LuOsB2 (Pnma): theory against experiment

### Band gap
| source | value | notes |
|---|---|---|
| r²SCAN | 0.00 eV | calculated |
| experiment | 0 eV | B2LuRu type, a metal, no gap |